We ran vdW-DF on Zn2AsBr [R3m] (+2.25% uniaxial strain along [11-20]) and found that its energy relative to the unstrained structure is 1.712 meV/atom and its uniaxial stress (+ tensile, − compressive) is 0.992 GPa. We ran DFT-PBE on hexagonal LuLaIr6B4 [P6/mmm, no. 191] (-1.5% uniaxial strain along [0001]) (remark: doubtful) and found that its energy relative to the unstrained structure is 2.458 meV/atom. When monoclinic ZrHfO4 [P21/c, no. 14] (-1.5% uniaxial strain along [001]) is calculated with MACE-MPA-0+D3(BJ) (machine-learned potential), the energy relative to the unstrained structure is 1.509 meV/atom and the uniaxial stress (+ tensile, − compressive) is -2.454 GPa. When anhydrite (anhydrous calcium sulfate) [Cmcm, no. 63] (-4.5% biaxial strain in the (010) plane) is calculated with DFT-PBEsol, the energy relative to the unstrained structure is 28.30 meV/atom and the average in-plane normal stress (+ tensile, − compressive) is -8.297 GPa. We ran SevenNet-l3i5 (machine-learned potential) on tausonite (strontium titanium trioxide) (+3% uniaxial strain along [111]) and found that its energy relative to the unstrained structure is 8.192 meV/atom and its uniaxial stress (+ tensile, − compressive) is 7.114 GPa. When monoclinic rubidium tellurite [C2/m, no. 12] (-2% biaxial strain in the (010) plane) is calculated with PET-OMAD-S (machine-learned potential), the energy relative to the unstrained structure is 2.419 meV/atom and the average in-plane normal stress (+ tensile, − compressive) is -0.853 GPa. When rutile (titanium(IV) oxide) (+1.5% biaxial strain in the (001) plane) is calculated with DFT-PBEsol, the energy relative to the unstrained structure is 4.702 meV/atom and the average in-plane normal stress (+ tensile, − compressive) is 5.231 GPa. We ran PBE+D3(BJ) on Mo2S3Te [P3m1] (+0.75% uniaxial strain along [0001]) and found that its energy relative to the unstrained structure is 0.122 meV/atom and its uniaxial stress (+ tensile, − compressive) is 0.487 GPa. When rhombohedral BiSb3SeTe5 [R3m, no. 160] (+3% uniaxial strain along [1-100], other dimensions held) is calculated with PET-MAD-S 1.6+D3(BJ) (machine-learned potential), the energy relative to the unstrained structure is 5.541 meV/atom and the uniaxial stress (+ tensile, − compressive) is 1.766 GPa. We ran MACE-MPA-0 (machine-learned potential) on Si2GeSn [Cm] (-2.4% uniaxial strain along [100]) and found that its energy relative to the unstrained structure is 3.632 meV/atom and its uniaxial stress (+ tensile, − compressive) is -1.970 GPa. We ran PET-OMat-S (machine-learned potential) on monoclinic Co3NiSi4 [P21, no. 4] (+3% biaxial strain in the (100) plane) and found that its energy relative to the unstrained structure is 20.44 meV/atom and its average in-plane normal stress (+ tensile, − compressive) is 9.483 GPa. We ran SevenNet-l3i5 (machine-learned potential) on Ba3MgNb2O9 [P-3m1] (-3.6% uniaxial strain along [0001]) and found that its energy relative to the unstrained structure is 12.61 meV/atom and its uniaxial stress (+ tensile, − compressive) is -7.979 GPa.